Crystal; Space group; System; Method; Remark; Minimum eigenvalue of the elastic dipole tensor P(q = -1), electron chemical potential at the VBM (positive for a defect that expands the host) [eV]; Intermediate principal double-force moment of the defect (elastic dipole, positive = expansive), charge -1, Fermi level at the top of the valence band [eV]; Maximum eigenvalue of the elastic dipole tensor Pij for q = -1 and EF = E_VBM (positive = expansive) [eV]
4H-SiC; P63mc; interstitial F next to interstitial O, in its lowest form at each charge; DD-r²SCAN; not checked against measurements; 10.4; 15.3; 46.0